DFT results

[optB88-vdW//rev-vdW-DF2] SiH₃OH* → SiH₂OH* + H* on the Si-terminated Mo₃Si(110) surface (remark: the same calculation in rev-vdW-DF2 missed its lab check; no saddle was found on the path; the top lies below the separated reactants or products): energy of the proposed path's top above the adsorbed reactant = 0.20 eV, energy of the proposed path's top relative to the gas-phase reactant = -1.24 eV
[ωB97M-V/C-PCM//B3LYP-D4] zinc–oxygen bond breaking in Zn(OH)(H₂O)₂–OIn(OH)₂(H₂O) on reaction with H₃PO₄ in water (cluster model of an oxide of indium, gallium, zinc or tin, for example IGZO or ITO), 3 additional explicit waters, etchant concentration 1 mol/L, via initial coordination of the entering group to the metal (remark: this method missed its lab check; the metal has fewer neighbors than in many solids, so may react far more easily than its film; the metal may hold too few waters; ωB97M-V's barriers on metals are below measured ones; forms with a further bridge, which can be much lower, were left out): Gibbs energy barrier at 25 °C (largest rise from the reactants or any minimum reached first) = 25.6 kJ/mol, log10 of the Eyring rate per bond in s⁻¹ (25 °C, 1 mol/L of etchant) = 8.3
[RPBE] Ru monomer on Co(0001) with a quarter of the first-layer atoms replaced by Ti (remark: the added element's arrangement is assumed): distance to the nearest Co atom (at its lowest site) = 2.35 Å, height above the clean surface's outermost atom (at its lowest site) = 1.56 Å, Bader charge (at its lowest site) = -0.36 e, magnitude of its Hirshfeld spin moment (at its lowest site) = 1.69 μB
[r²SCAN] amorphous InGaZnO4 of low density (5.53 g/cm³), Ga atom (bonded to 4 O; 3.28 Å from the defect) at interstitial H (charge -1; as H on metal; nearest metals Zn at 1.6 Å, Zn at 1.7 Å, In at 2.3 Å, Ga at 3.3 Å and Zn at 3.5 Å) (remark: such values missed their lab check; a learned potential made the glass; usually not the lowest form at this charge): quadrupole coupling C_Q of ⁷¹Ga = 13.3 MHz, field-gradient asymmetry η = 0.65
[r²SCAN] W in Im-3m, No. 229, one iodine atom captured by a single vacancy, I adjacent to 14 W (remark: not checked against measurements; the small cell strains the interstitial, raising its energy): binding energy of interstitial I to the vacancy (positive if they attract, without zero-point energy) = 13.03 eV, binding energy of interstitial I to the vacancy (positive if they attract, with zero-point energy) = 13.05 eV
[r²SCAN+rVV10] perovskite BaTiO3 with 1 Ga for Ti and 1 F for O in 8 formula units, lowest arrangement found, stress-free, space group Cm, pseudocubic axes a ≤ b ≤ c (remark: not checked against measurements; the cell is polar, so this may be a frozen ferroelectric's response; includes local shifts around the defects): ionic polarization from formal charges = 19.1 μC/cm²
[transition-state theory on r²SCAN+rVV10] amorphous WO3 with 4.1 OH per nm² (a model of tungsten's native oxide), reaction C2H3O2* + H* → AcOH at a full inhibitor layer of acetic acid (bound by AcOH + OH* → C2H3O2* + H2O; 3.4 per nm²), 1.46 nm² cell (remark: this method missed its lab check on layers' densities and losses; a higher saddle may lie on the way; one patch of a glass that a learned potential made): Arrhenius activation energy of the forward reaction (250 °C) = 0.77 eV, log10 of the prefactor of the forward reaction in s⁻¹ (250 °C) = 12.6, log10 of the rate constant of the forward reaction in s⁻¹ (250 °C) = 5.2, log10 of the reverse rate constant in s⁻¹ (250 °C) = 12.3
[optB88-vdW//rev-vdW-DF2] Zn(hfac) adsorbed on Cu(111), hfac: hexafluoroacetylacetonate (remark: the same calculation in rev-vdW-DF2 missed its lab check): formation energy (against Zn(s), H2O(g), CH4(g), HF(g) and H2(g)) = 8.18 eV
[rev-vdW-DF2] HfCl₂* + H* → HfCl* + HCl* on the Si-terminated HfSi(210) surface (b < c < a) (remark: this method missed its lab check; freeing the products takes more than this barrier; the saddle is mainly another motion than the bond's breaking; a reactant or product has no intact minimum): activation barrier from the separately adsorbed reactants = 2.74 eV
[ωB97M-V/SMD//B3LYP-D4] Si–O bond scission by F⁻(aq) in the Si(OH)₃–OB(OH)₂ cluster model of borosilicate glass, extra explicit waters: 3, etchant: 1 M, mechanism: associative (remark: this method missed its lab check): Gibbs energy of the reactant complex relative to the separated reactants (25 °C) = 8.8 kJ/mol, Gibbs energy of the first transition state relative to the separated reactants (Si-F forms, 25 °C) = 34.0 kJ/mol, Gibbs energy of the intermediate relative to the separated reactants (adduct, 25 °C) = 8.9 kJ/mol, Gibbs energy of the second transition state relative to the separated reactants (Si-O breaks, 25 °C) = 45.3 kJ/mol, Gibbs energy of the product complex relative to the separated reactants (25 °C) = 16.7 kJ/mol
[optB88-vdW//rev-vdW-DF2] CH₃Cl on the Si-terminated (111) surface of C54-phase TiSi₂ (remark: the same calculation in rev-vdW-DF2 missed its lab check): adsorption energy (negative if bound) = -0.34 eV, formation energy (against CH4(g), HCl(g) and H2(g)) = 0.49 eV
[CCSD(T)//ωB97X-D3(BJ)] gas-phase electron-impact dissociative ionization e + GeCl₂(OH₂) → GeCl₂⁺ + H₂O + 2e (remark: not checked against measurements): thermochemical threshold energy at 0 K = 10.65 eV
[r²SCAN+rVV10//rev-vdW-DF2] surface reaction MoO₂Br₂* + Si* ⟶ MoO₂Br* + SiBr* on the Mo(321) slab (remark: this method puts whole depositions too far uphill): reaction energy (each species adsorbed separately) = 1.78 eV
[RPBE ΔSCF on r²SCAN+rVV10 geometries] gaseous isopropoxodimethylgallium (GaMe2(OiPr)), C atom (bonded to 3 H and C; one of 2 alike), isolated molecule (remark: its lab check passed, but lacked some of these elements): core-level C 1s binding energy (from the vacuum level, calibrated to one measured line) = 290.07 eV, core-level C 1s binding-energy shift (relative to C bonded to 4 H in gaseous CH4) = -0.77 eV
[HSE06 ΔSCF] model 3 of the SiO₂/Si(001) interface, Si atom (bonded to 1 H at 1.47 Å, 2 O at 1.62 to 1.76 Å and 1 Si at 2.31 Å; bonded to the added H; 0.2 Å into the Si from the interface) at interstitial H (charge +1; 0.5 Å into the amorphous SiO2 from the interface) in a stack (remark: atoms' shifts narrowly missed their lab check; one small model of the interface; includes a wider rearrangement of the stack; the frozen core made Si's shifts 12% too large in test molecules): core-level Si 2p binding-energy shift (relative to the same atom without the defect) = 0.65 eV
[PBE0-D3(BJ)//ωB97X-D3(BJ)] reaction SiH(OH)₂(g) → SiH(OH)(g) + OH(g) (remark: not checked against measurements): bond dissociation energy at 0 K = 4.00 eV